With PBEsol+DMFT, we obtain for monoclinic Co4PdPt3 (space group Cm, monoclinic) ([100]–[010] shear strain: +2.25%) a largest lasting moment of a d shell in the paramagnet of 1.435 μB, a largest instantaneous moment of a d shell of 1.841 μB and a mass enhancement of the quasiparticles of 3.005. Calculations on orthorhombic HfTiV2Si4 (space group Pmmm, orthorhombic) with hybrid DFT (HSE06) yield a computed band gap of 0.0 eV. Calculations on alpha-NbO2 (space group I41/a) (+1% biaxial strain in the (001) plane) with MACE-MPA-0 (machine-learned potential) (remark: without LO-TO splitting) yield a highest zone-center phonon frequency of 606 cm-1. Calculations on orthorhombic Cu2HgSiS2Se2 (space group Fmm2, orthorhombic) with DFT (LDA) yield a volume of 20 Å³/atom. Calculations on tetragonal SnZnO2 (space group P4mm, tetragonal) with LAK yield a density of states within about 0.4 eV of the Fermi level of 0.140 states/eV per atom. With TASK, we obtain for orthorhombic Ca2In (space group Cmcm, orthorhombic) (remark: doubtful: the cell's symmetry or starting geometry may have kept it from a lower structure) a density of states within about 0.2 eV of the Fermi level of 0.613 states/eV per atom. Calculations on tetragonal Cu3NbSe4 (space group I-42m, tetragonal) with DFT (r2SCAN) yield a volume of 22 Å³/atom. With MACE-MPA-0 (machine-learned potential), we obtain for triclinic KAuSe2O8 (space group P-1, triclinic) a lowest optical phonon at the zone centre (negative if imaginary) of 49.00 cm⁻¹. Calculations on triclinic C8H26Al2N4 (space group P-1, triclinic) ((001)-plane biaxial strain: +1%) with rVV10 yield a mean electron effective mass of 1.19 m_e. Calculations on trigonal Co3Pt4Cu5 (space group P3m1, trigonal) (under uniaxial strain of -0.75% in the [11-20] direction) with DFT (r2SCAN) yield a net magnetic moment of 0.5 μB/atom. Experiment gives unstrained Sb2AsS2 (pääkkönenite, C2/m) a density of 5.21 g/cm³ (calculated from X-ray cell). With HSE06+D3, we obtain for monoclinic Sb2AsS2 (space group C2/m, monoclinic) ((001)-plane biaxial strain: +1.5%) a lattice constant a of 10.96 Å, a lattice constant b of 3.991 Å, a lattice constant c of 12.40 Å, a density of 5.178 g/cm³, a mean distance to the nearest neighbour of 2.450 Å and a shortest distance from S to its first shell of neighbours of 2.424 Å. With PET-OMat-S (machine-learned potential), we obtain for SnCdS2 (space group P-3m1) (on the lattice of SnHgS2) (remark: doubtful: it relaxed to a cell whose proportions differ from the given one's by over 8%) a bulk modulus of 13 GPa.